DFT results

Compound  Symmetry  Case  Method  Remark  Result
the gas-phase protolysis ReF6 + CH3CH(CH3)OH → Re(CH3CH(CH3)O)F5 + HF  -  -  ωB97X-D3(BJ)  -  activation entropy at 298 K and 1 bar relative to the separated reactants on the doublet surface -183.9 J/(mol K); zero-point energy correction to the activation enthalpy from separated reactants (doublet pathway) 1.0 kJ mol⁻¹
As on Ga's site near the interface of HfO2 on GaAs(110)  -  1.1 Å into the GaAs from interface 2, the lower (110) face of GaAs against HfO2, at a site bonded to 3 As + 1 O  HSE06 hybrid DFT  one site in one model; a metastable level; includes a wider rearrangement of the stack; not converged with the cell's size; this method missed its lab check; includes rebonding  defect transition level above the valence band of GaAs for charge 0 → -1, without lattice relaxation after the transition 1.88 eV; E_relax after vertical transition (0 → -1) 0.70 eV; defect transition level above the valence band of GaAs for charge -1 → 0, without lattice relaxation after the transition 0.61 eV; E_relax after vertical transition (-1 → 0) 0.57 eV; ΔQ (0/-1) 17.4 amu^½ Å
diffusion of the Al self-interstitial along the coincidence interface of RuAl(110) with Ti(0001)  -  10:18 interface supercell, azimuthal rotation 5.3°, misfit strain of -2.2% and -4.2% taken up by Ti  RPBE  the same calculation in r2SCAN missed its lab check; an idealized interface; metastable, as the host can rebuild around the defect; the defect's lowest form includes an antisite, and might come apart  E_segr vs the same defect in bulk RuAl (<0 = bound) -1.81 eV
near-interface As dangling bond with two As-Ga back bonds in Al₂O₃/As-terminated GaAs(001)  -  0.7 Å into the GaAs from interface 1, the upper As-terminated (001) face of GaAs against Al2O3, total charge 0, reaction: among the atoms of As-H + H2O, a step that breaks As-H and O-H and forms As-As, Al-O and H-H  HISS  one path at one site in one model; a more direct path may be much lower; not checked against measurements  relative energy of the transition structure (zero: neutral passivated defect alone + gaseous H₂O) 0.14 eV
bare α-quartz SiO₂(0001), closed by siloxane bridges  -  C atom (in C9H24HfN3; bonded to 2 H, N and C; one of 3 alike) of the adsorbed product of the step Hf(NEtMe)4 → Hf(NEtMe)3* + NEtMe*, θ = 0.70 nm⁻²  r2SCAN on r2SCAN+rVV10 geometries  the product may have lower forms  atoms-in-molecules (AIM) charge on C in the ground state 0.41 e; QTAIM charge of C in the presence of the core hole, including the hole's charge -0.74 e; core-hole-induced increase in the adsorbate's Bader electron count (overestimates CT) 0.08; spread of initial-state C 1s binding-energy shifts over like sites (maximum minus minimum) 0.29 eV
HCOOH(ads) → COOH(ads) + H(ads) on Ru(0001) with 1.3 nm⁻² of preadsorbed 1,5-cyclooctadiene  -  1.59 nm² cell, cod: 1,5-cyclooctadiene  harmonic transition-state theory on r2SCAN+rVV10//rev-vdW-DF2  the same calculation in rev-vdW-DF2 missed its lab check on clean surfaces' barriers; any barrier to entering the layer is left out  common logarithm of the reaction probability per surface collision from the gas phase at 300 °C, layer blocking not included 0.0
ordered Hf₀.₅Zr₀.₅O₂  Pc, no. 7  N_{O}-Sr_{Hf} pair, polar orthorhombic phase, Hf and Zr in alternate (001) planes, charge +2, at a 3-fold site of O, C1 symmetry, local vibrational mode: the 2nd highest of 2, an asymmetric O-N-O stretch  HSE06 at r2SCAN's lattice  its lab check passed, but had no case like this  harmonic vibrational frequency 1097 1/cm
amorphous In-Zn-O with In:Zn = 2:1  -  O atom (bonded to 4 In; 2.96 Å from the defect) at interstitial H (charge +1; as a hydroxyl; nearest metals In at 2.6 Å, In at 2.7 Å, In at 2.7 Å, Zn at 2.8 Å and In at 2.9 Å)  HSE06 on r2SCAN geometries  such values missed their lab check; a learned potential made the glass; includes a lasting rearrangement of the glass  oxygen-17 quadrupolar coupling C_Q 2.89 MHz